| Formula | Space group | System | Theory | Electron affinity [eV] |
|---|---|---|---|---|
| K1 Na2 P1(110) surface | Fm-3m | 7.6 Å thick layer | vdW-DF-cx | 3.01 |